* SrFe2O4 [P21], (20-1) surface: r²SCAN+U surface energy 1.17 J/m²